Within DFT-r2SCAN, monoclinic Sn$_{4}$Ni$_{3}$ (#12) (Ni3Sn4-type structure, axes b < c < a, β = 105°, in tension along [100], other stresses relaxed) is found to have a transverse strain along [010] at 1% tensile strain of -0.3 %, a transverse strain along [010] at 2.5% tensile strain of -0.8 %, a transverse strain along [010] at 5% tensile strain of -1.7 %, a transverse strain along [010] at 7.5% tensile strain of -2.6 %, a transverse strain along [010] at 10% tensile strain of -3.7 % and a transverse strain along [010] at 12.5% tensile strain of -4.9 %.
Within DFT-r2SCAN, tetragonal niobium trialuminide (NbAl$_{3}$) (#139) (D022 structure, under a constant hydrostatic pressure of 4 GPa, in tension along [001], other stresses relaxed, stress and strain counted from the hydrostatic state) is found to have a lateral strain normal to both the tensile axis and [100] at 15% elongation of -1.3 %.
An ordered alloy with W on 1 of 16 Ru sites in Ru (P63/mmc) (neutral Ru15W cell of symmetry P-6m2, in tension along [0001], other stresses relaxed) was studied in DFT-r2SCAN, where its transverse strain along [2$\bar{1}$$\bar{1}$0] at 14.1% tensile strain equals -2.6 %, its transverse strain along [2$\bar{1}$$\bar{1}$0] at 14.4% tensile strain equals -2.6 % and its transverse strain along [2$\bar{1}$$\bar{1}$0] at 15% tensile strain equals -2.8 %.
trigonal lanthanum oxide (La$_{2}$O$_{3}$) (#164) (A-type structure, in tension along [2-1-10], other stresses relaxed) was studied in DFT-r2SCAN (remark: past the first instability in r2SCAN), where its lateral strain normal to both the tensile axis and [01$\bar{1}$0] at 22.5% elongation equals -3.8 %, its lateral strain normal to both the tensile axis and [01$\bar{1}$0] at 25% elongation equals -5.3 % and its lateral strain normal to both the tensile axis and [01$\bar{1}$0] at 27.5% elongation equals -11.0 %.
An ordered substitutional alloy with Ti occupying 1/16 of the W sites in tungsten (W) (#229) (neutral W15Ti cell of symmetry Pm-3m, in tension along [100], other stresses relaxed) was studied in DFT-r2SCAN, where its transverse strain along [010] at 1% tensile strain equals -0.3 %, its transverse strain along [010] at 2.5% tensile strain equals -0.7 %, its transverse strain along [010] at 5% tensile strain equals -1.3 %, its transverse strain along [010] at 7.5% tensile strain equals -2.0 %, its transverse strain along [010] at 10% tensile strain equals -2.7 % and its transverse strain along [010] at 12.5% tensile strain equals -3.4 %.
RhAl (Pm-3m) (in tension along [100], other stresses relaxed) was studied in DFT-r2SCAN (remark: past the first instability in r2SCAN), where its lateral strain normal to both the tensile axis and [010] at 42.5% elongation equals -9.8 %, its lateral strain normal to both the tensile axis and [010] at 45% elongation equals -10.1 %, its lateral strain normal to both the tensile axis and [010] at 47.5% elongation equals -10.3 %, its lateral strain normal to both the tensile axis and [010] at 50% elongation equals -10.6 %, its lateral strain normal to both the tensile axis and [010] at 52.5% elongation equals -10.8 % and its lateral strain normal to both the tensile axis and [010] at 55% elongation equals -11.0 %.